Calculated properties

Task: estimate the r²SCAN result for Nb6IrSi (space group Pm-3).
Answer: density 9.59 g/cm³, energy above competing phases 61 meV/atom, cohesive energy 6.73 eV/atom and states at Fermi level 0.95 per eV per atom

Task: estimate the r²SCAN result for L21 Ru$_{2}$NbGa.
Answer: density 10.38 g/cm³, energy above competing phases -202 meV/atom and cohesive energy 6.05 eV/atom

Task: estimate the r²SCAN result for monoclinic ScZrCoSi$_{2}$ (space group C2/m).
Answer: density 5.25 g/cm³, cohesive energy 5.62 eV/atom and states at Fermi level 0.433 per eV per atom

Q: What does r²SCAN give for tetragonal Ti$_{2}$OTe$_{2}$ (space group I4/mmm)?
A: The density is 5.19 g/cm³, the energy above competing phases is -40 meV/atom and the cohesive energy is 5.02 eV/atom.

Measurements on Ge3As2Te6 (R-3m) find a density of 6.29 g/cm³ (trigonal, X-ray density).
Task: estimate the r²SCAN+D4 result for Ge3As2Te6 (space group R-3m).
Answer: density 6.29 g/cm³

Q: What does r²SCAN give for ZnFe2TcO6 (space group R3)?
A: The density is 5.93 g/cm³, the energy above competing phases is 40 meV/atom and the cohesive energy is 5.04 eV/atom.

Task: estimate the GGA-PBE result for orthorhombic Cs$_{3}$AgSn$_{4}$ (space group Ama2).
Answer: density 4.28 g/cm³, energy above competing phases 54 meV/atom and cohesive energy 2.42 eV/atom

Task: estimate the r²SCAN+D3 result for monoclinic silicon tetrahydride (space group P2$_{1}$/c).
Answer: density 0.86 g/cm³ and energy above competing phases 2 meV/atom